{"formula": "barium indium arsenide (BaIn4As2)", "sg": "C2/m", "xc": "WC", "electronic DOS in a window of about ±0.2 eV centered on the Fermi energy [states/eV per atom]": 0.414}
{"formula": "indium silver cobalt antimonide (In3Ag2Co2Sb3)", "sg": "P3m1", "xc": "GGA-PBEsol", "electronic DOS in a window of about ±0.2 eV centered on the Fermi energy [states/eV per atom]": 0.539}
{"formula": "Mn3Ga", "sg": "Pm-3m", "xc": "GGA-PBEsol", "electronic DOS in a window of about ±0.2 eV centered on the Fermi energy [states/eV per atom]": 1.389, "mean carrier speed at the Fermi energy [10⁵ m/s]": 2.037, "spin polarization P close to the Fermi level [%]": 49.90, "maximum spin magnetic moment on a single atom [μ_B]": 1.437, "experiment": "Mn3Ga (D0_22, I4/mmm): ordered moment = 3.29 μB (for Mn, 2b site, total magnitude, tilted 21 deg from c-axis, neutron diffraction)"}
{"formula": "intermetallic NbNi4Pd2Zn", "sg": "P-4m2", "xc": "LAK", "electronic DOS in a window of about ±0.2 eV centered on the Fermi energy [states/eV per atom]": 0.690}
{"formula": "intermetallic NbW2AgAl5", "sg": "C2", "case": "under biaxial strain of +1% in the (100) plane, other dimensions fixed", "xc": "r2SCAN meta-GGA", "electronic DOS in a window of about ±0.2 eV centered on the Fermi energy [states/eV per atom]": 0.501, "total energy per atom referenced to zero strain [meV/atom]": 2.884, "mean in-plane stress σ_∥ (positive = tensile) [GPa]": 2.892}
{"formula": "NiCu2", "sg": "P-3m1", "xc": "r2SCAN meta-GGA", "electronic DOS in a window of about ±0.2 eV centered on the Fermi energy [states/eV per atom]": 0.574, "mean carrier speed at the Fermi energy [10⁵ m/s]": 4.962}
{"formula": "intermetallic MnNiGa2", "sg": "P4/mmm", "xc": "WC", "electronic DOS in a window of about ±0.2 eV centered on the Fermi energy [states/eV per atom]": 0.430, "mean carrier speed at the Fermi energy [10⁵ m/s]": 4.178, "spin polarization P close to the Fermi level [%]": -26.38, "maximum spin magnetic moment on a single atom [μ_B]": 2.201, "magneto-crystalline anisotropy energy per atom (positive values indicate an easy axis) [meV/atom]": 0.113, "magnetocrystalline anisotropy constant K (K > 0 for an easy axis) [MJ/m³]": 1.452}
{"formula": "intermetallic YFeGa", "sg": "P4/nmm", "case": "under biaxial strain of -2% in the (110) plane", "xc": "rMS-RPBEl", "electronic DOS in a window of about ±0.2 eV centered on the Fermi energy [states/eV per atom]": 0.577, "total energy per atom referenced to zero strain [meV/atom]": 9.436, "mean in-plane stress σ_∥ (positive = tensile) [GPa]": -3.662}
{"formula": "intermetallic Li7Au2", "sg": "P-31m", "xc": "DFT-LDA", "electronic DOS in a window of about ±0.2 eV centered on the Fermi energy [states/eV per atom]": 0.343}
{"formula": "W4Mo3", "sg": "R-3m", "xc": "r2SCAN+rVV10", "electronic DOS in a window of about ±0.2 eV centered on the Fermi energy [states/eV per atom]": 0.461}
{"formula": "intermetallic Pt3Hg5", "sg": "Cmmm", "xc": "HSE06 hybrid DFT", "electronic DOS in a window of about ±0.2 eV centered on the Fermi energy [states/eV per atom]": 0.202}
{"formula": "Ba2CuO2Cl2", "sg": "I4/mmm", "case": "lattice parameters set to Sr2CuO2Cl2 values", "xc": "GAM", "electronic DOS in a window of about ±0.2 eV centered on the Fermi energy [states/eV per atom]": 0.122}
{"formula": "body-centered cubic columbium", "case": "under biaxial strain of -0.8% in the (110) plane", "xc": "rev-vdW-DF2", "electronic DOS in a window of about ±0.2 eV centered on the Fermi energy [states/eV per atom]": 1.576, "mean carrier speed at the Fermi energy [10⁵ m/s]": 5.436, "total energy per atom referenced to zero strain [meV/atom]": 1.215, "mean in-plane stress σ_∥ (positive = tensile) [GPa]": -1.325}
{"formula": "magnesium manganese silicide (MgMnSi)", "sg": "P4/nmm", "case": "+2.4% uniaxial strain parallel to [001]", "xc": "r2SCAN meta-GGA", "electronic DOS in a window of about ±0.2 eV centered on the Fermi energy [states/eV per atom]": 0.513, "spin polarization P close to the Fermi level [%]": -24.92, "maximum spin magnetic moment on a single atom [μ_B]": 2.650}
{"formula": "intermetallic Rh4CuAl5", "sg": "P4/mmm", "case": "under biaxial strain of +1.2% in the (001) plane", "xc": "GGA-PBEsol", "remark": "doubtful", "electronic DOS in a window of about ±0.2 eV centered on the Fermi energy [states/eV per atom]": 0.288}
{"formula": "cobalt cyanamide", "sg": "P6_3/mmc", "xc": "GGA-PBEsol", "electronic DOS in a window of about ±0.2 eV centered on the Fermi energy [states/eV per atom]": 0.360, "VRH shear modulus G [GPa]": 72.76, "polycrystalline Young's modulus (Hill) [GPa]": 193.7, "C11 [GPa]": 232.4, "C12 [GPa]": 99.41, "C13 [GPa]": 173.1}
{"formula": "strontium iridium indium oxide (Sr2IrInO6)", "sg": "C2/m", "case": "under biaxial strain of +1.5% in the (001) plane", "xc": "GGA-PBEsol", "electronic DOS in a window of about ±0.2 eV centered on the Fermi energy [states/eV per atom]": 0.493, "spin polarization P close to the Fermi level [%]": -78.31, "maximum spin magnetic moment on a single atom [μ_B]": 1.083, "total energy per atom referenced to zero strain [meV/atom]": 3.341, "mean in-plane stress σ_∥ (positive = tensile) [GPa]": 2.860}
{"formula": "Zr6RuGa2", "sg": "P-62m", "xc": "WC", "electronic DOS in a window of about ±0.2 eV centered on the Fermi energy [states/eV per atom]": 1.050}
{"formula": "ZrCu4Mg", "sg": "F-43m", "xc": "DFT-LDA", "electronic DOS in a window of about ±0.2 eV centered on the Fermi energy [states/eV per atom]": 0.436}
{"formula": "AuCu2GaS4", "sg": "I-42m", "xc": "HSE06 hybrid DFT", "electronic DOS in a window of about ±0.2 eV centered on the Fermi energy [states/eV per atom]": 0.514}
{"formula": "intermetallic MgIr4Ga3", "sg": "R-3m", "case": "under 8 GPa", "xc": "r2SCAN meta-GGA", "electronic DOS in a window of about ±0.2 eV centered on the Fermi energy [states/eV per atom]": 0.134}
{"formula": "titanium vanadium nitride (TiVN2)", "sg": "C2/m", "xc": "LAK", "electronic DOS in a window of about ±0.2 eV centered on the Fermi energy [states/eV per atom]": 0.310}
{"formula": "Ag2Pd2SbAs", "sg": "P4mm", "xc": "HISS", "electronic DOS in a window of about ±0.2 eV centered on the Fermi energy [states/eV per atom]": 0.333}
{"formula": "MoSe2", "sg": "P-3m1", "case": "on the lattice of NbSe2", "xc": "rev-vdW-DF2", "electronic DOS in a window of about ±0.2 eV centered on the Fermi energy [states/eV per atom]": 0.552, "mean carrier speed at the Fermi energy [10⁵ m/s]": 3.035}